First-principles data

a mean-field microkinetic model on r2SCAN+rVV10//rev-vdW-DF2 (worse than guessing on published processes) predicts that thermal ALD of Mo on Mo(110) using Mo(N(CH₃)₂)4 and (CH₃)₂NNH₂ (doses: 10 Pa for 2 s then 100 Pa for 10 s, with 5 s purges) (remark: this model missed its lab check; the model has no sink for the precursor's carbon, so any that stays limits growth; saturation is unsure, as dense layers rebuild the surface; no growth of Mo, with solid C favoured; that may be false, as this functional puts deposition too far uphill) has a net Mo growth per cycle (100 °C) of 0.00 atoms/nm², a net Mo growth per cycle (200 °C) of 0.00 atoms/nm², a net Mo growth per cycle (300 °C) of 0.00 atoms/nm² and a net Mo growth per cycle (400 °C) of 0.00 atoms/nm².